Crystal; Symmetry; System; Method; Result
orthorhombic Fr3RbCu4; No. 47; +1% biaxial strain parallel to (001), zero out-of-plane strain; r2SCAN; "⟨d_NN⟩ 3.696 angstrom; minimum distance from Cu to its nearest neighbors 3.627 angstrom; maximum distance from Cu to its first-shell neighbors 4.431 angstrom"
rhombohedral CdSnO3; No. 148; in the MgSnO3 lattice; PBEsol; "⟨d_NN⟩ 2.012 angstrom; mean bond length between the Cd site and its 6 nearest neighbours 2.223 angstrom"
tetragonal Rh5Pd2Zn; No. 139; in the Pt5Pd2Zn lattice; r2SCAN; "⟨d_NN⟩ 2.736 angstrom; mean bond length between the Rh site and its 12 nearest neighbours 2.760 angstrom"
Hg2Ge2PAs3; C2; +1% biaxial strain in the (001) plane, other dimensions held; r2SCAN; "⟨d_NN⟩ 2.469 angstrom; minimum distance from As to its nearest neighbors 2.451 angstrom; maximum distance from As to its first-shell neighbors 2.686 angstrom"
tetragonal V2CrIr2CuGa2; No. 115; in the Ti2CrIr2CuGa2 lattice; PBEsol; "⟨d_NN⟩ 2.564 angstrom; mean bond length between the V site and its 8 nearest neighbours 2.612 angstrom"
tetragonal Ba2CuFeO3S; No. 129; -3.6% biaxial strain parallel to (100), zero out-of-plane strain; r2SCAN; "⟨d_NN⟩ 2.211 angstrom; minimum distance from O to its nearest neighbors 1.886 angstrom; maximum distance from O to its first-shell neighbors 2.025 angstrom"
trigonal CoAuCuBi3; No. 164; in the CoAuCuSn3 lattice; r2SCAN; "⟨d_NN⟩ 2.608 angstrom; mean bond length between the Bi site and its 6 nearest neighbours 2.710 angstrom"
orthorhombic CoNiSi2; No. 31; sheared by +3.6% between the [010] and [001] axes; r2SCAN; "⟨d_NN⟩ 2.253 angstrom; minimum distance from Co to its nearest neighbors 2.208 angstrom; maximum distance from Co to its first-shell neighbors 2.385 angstrom"